{"formula": "gaseous InMe2(acac)", "case": "name: (acetylacetonato)dimethylindium", "xc": "ωB97M-V//ωB97X-D3(BJ)", "C 2p weight in the excess-electron MO of the relaxed anion [%]": 63, "O 2p weight in the excess-electron MO of the relaxed anion [%]": 22, "H 1s weight in the excess-electron MO of the relaxed anion [%]": 9, "weight of the relaxed anion's excess-electron orbital outside the span of the occupied free-atom shells [%]": 5, "excess-electron orbital RMS radius (optimised anion) [Å]": 2.1}
{"formula": "gaseous C3F3", "case": "name: trifluoropropargyl radical", "xc": "ωB97M-V//ωB97X-D3(BJ)", "C 2p weight in the excess-electron MO of the relaxed anion [%]": 59, "C 2s weight in the excess-electron MO of the relaxed anion [%]": 22, "F 2p weight in the excess-electron MO of the relaxed anion [%]": 13, "weight of the relaxed anion's excess-electron orbital outside the span of the occupied free-atom shells [%]": 5, "excess-electron orbital RMS radius (optimised anion) [Å]": 1.6}
{"formula": "gaseous Sn(acac)2", "case": "name: bis(acetylacetonato)tin", "xc": "ωB97M-V//ωB97X-D3(BJ)", "C 2p weight in the excess-electron MO of the relaxed anion [%]": 65, "O 2p weight in the excess-electron MO of the relaxed anion [%]": 21, "H 1s weight in the excess-electron MO of the relaxed anion [%]": 9, "weight of the relaxed anion's excess-electron orbital outside the span of the occupied free-atom shells [%]": 5, "excess-electron orbital RMS radius (optimised anion) [Å]": 2.1}
{"formula": "gaseous CF2=CFCH=CH2", "case": "name: 1,1,2-trifluoro-1,3-butadiene", "xc": "ωB97M-V//ωB97X-D3(BJ)", "C 2p weight in the excess-electron MO of the relaxed anion [%]": 76, "F 2p weight in the excess-electron MO of the relaxed anion [%]": 9, "C 2s weight in the excess-electron MO of the relaxed anion [%]": 8, "weight of the relaxed anion's excess-electron orbital outside the span of the occupied free-atom shells [%]": 7, "excess-electron orbital RMS radius (optimised anion) [Å]": 2.2}